{"formula": "BaAg2Al3", "sg": "P6/mmm", "xc": "PBEsol", "ΔHf [eV/atom]": -0.28}
{"formula": "CuPdAsS", "sg": "P4/nmm, #129", "xc": "MACE-MPA-0 (machine-learned potential)", "ΔHf [eV/atom]": -0.10}